With r2SCAN, we obtain for an In atom (neighbours O at 2.07, 2.08, 2.09 and 2.15 Å; nearest metal Ga at 3.12 Å; 2.27 Å from the defect) at an O vacancy (charge +1; the missing O was bonded to 3 In; nearest metals In at 2.0 Å, In at 2.3 Å, In at 2.4 Å, Ga at 3.3 Å and Ga at 3.7 Å) in amorphous InGaZnO<sub>4</sub> with a low mass density of 4.75 g cm⁻³ (remark: a learned potential made the glass; this form is never the stable one in HSE06) an integrated s spin density within the atom's PAW sphere of 0.018 electrons, a spin-up minus spin-down p occupancy of the atom's PAW sphere of 0.020 electrons and an on-site d spin population (PAW sphere) of 0.011 electrons.